* orthorhombic PbHgCd₄O₄(BO₃)₂ [Pnma]: r2SCAN meta-GGA K_0 124 GPa
* hexagonal NaZr₆Ta₃Nb₆N₁₂S₆ [P-62m]: r2SCAN meta-GGA K_0 102 GPa
* cubic Ti₈N₇ [Fm-3m]: r2SCAN meta-GGA K_0 265 GPa
* tetragonal BiNi₅S₄ [P4/mmm]: r2SCAN+rVV10 K_0 125 GPa
* Ti3Ni2Si [Fd-3m]: DFT (PBEsol) K_0 175 GPa
* monoclinic MoCrAl₃Si [P2/c]: r2SCAN meta-GGA K_0 132 GPa
* rhombohedral CaY₄N₄ [R3m]: r2SCAN meta-GGA K_0 103 GPa
* Mg3Cu3Ga8 [Immm]: r2SCAN meta-GGA K_0 78 GPa
* rhombohedral Cs₂Rb₂NaSnWO₃F₉ [R3m]: r2SCAN meta-GGA K_0 27 GPa
* rhombohedral Au₂InAl₃ [R-3m]: r2SCAN meta-GGA K_0 105 GPa
* ZrCoGa2Al3 [Cmmm]: r2SCAN meta-GGA K_0 121 GPa
* Cs2AuTi9N12 [P-1]: r2SCAN meta-GGA K_0 58 GPa
* monoclinic LiSn₂O₃(OH)₃ [Cm]: r2SCAN+rVV10 K_0 85 GPa
* monoclinic BiAsO₃ [P2₁/c]: r2SCAN+rVV10 K_0 39 GPa
* Nb9Rh26Pd9 [Cm]: DFT (PBEsol) K_0 263 GPa
* hexagonal Ba₃Pt₂TiO₉ [P6₃/mmc]: r2SCAN meta-GGA K_0 143 GPa
* orthorhombic Ba₆Mg₂MnSnMo₂O₁₈ [Immm]: r2SCAN meta-GGA K_0 138 GPa
* orthorhombic Be₃WN₄ [Pmn2₁]: r2SCAN+rVV10 K_0 195 GPa
* orthorhombic Y₂Al₂₅N₂₇ [F222]: r2SCAN meta-GGA K_0 198 GPa
* rhombohedral TiSi₃C₄ [R3m]: r2SCAN meta-GGA K_0 214 GPa
* rhombohedral Ag₃Ga₄O₈ [R-3m]: r2SCAN meta-GGA K_0 135 GPa
* triclinic LiTeOF₅ [P1]: r2SCAN+rVV10 K_0 25 GPa
* Cd5Zn7Se8S4 [P1]: r2SCAN meta-GGA K_0 62 GPa
* monoclinic AgAl₄O₇ [C2/m]: r2SCAN meta-GGA K_0 168 GPa
* tetragonal Fe₂TaAl [P4/mmm]: r2SCAN meta-GGA K_0 238 GPa
* trigonal BaLa₂SbTe₂ [P-3m1]: r2SCAN+rVV10 K_0 49 GPa
* triclinic MgHgGeSiAsP₃ [P1]: r2SCAN+rVV10 K_0 76 GPa
* tetragonal LiNbWO₆ [P-42₁m]: r2SCAN meta-GGA K_0 117 GPa
* tetragonal TaWSi₄ [P4/mmm]: r2SCAN meta-GGA K_0 213 GPa
* monoclinic MgAl₂Se₄ [Pc]: r2SCAN+rVV10 K_0 38 GPa
* LiSrCu7Mn3Ge4Se16 [P1]: r2SCAN meta-GGA K_0 51 GPa
* orthorhombic In₂HfO₃ [Pnma]: r2SCAN+rVV10 K_0 34 GPa